Calculated properties

We ran DFT-PBEsol on PdGeTe [P213, #198] and found that its mean density of states in a window of roughly ±0.4 eV centred on EF is 0.319 states/eV per atom.